Computed values

Ba3SrIrO6 in R-3c, (02-21) slab, top layer O (out of BaSrO2), then O, Ba, Ir, Ba, O, O, BaSrO2 and O, from the bulk band edges by DFT-HSE06 → valence band maximum below the vacuum level 3.86 eV
LiYbO2 in I41/amd, (001) slab, top layer O, then LiYb, from the bulk band edges by DFT-r2SCAN → valence band maximum below the vacuum level 3.57 eV
Ba2ZnSi2O7 in C2/c, (001) slab, top layer half a layer of ZnO, then O, from the bulk band edges by DFT-r2SCAN → valence band maximum below the vacuum level 6.94 eV
Cr2(CN2)3 in R-3c, (10-11) slab, top layer N, then CN, from the bulk band edges by DFT-r2SCAN → valence band maximum below the vacuum level 6.51 eV
Ba7Fe(BO3)6 in P-1, (001) surface, ending in BO over BaO2, from the bulk band edges by DFT-r2SCAN → valence band maximum below the vacuum level 5.58 eV
double perovskite Ba2MgWO6 in Fm-3m, (100) slab, top layer half a layer of Ba, then O, from the bulk band edges by DFT-HSE06 → valence band maximum below the vacuum level 4.60 eV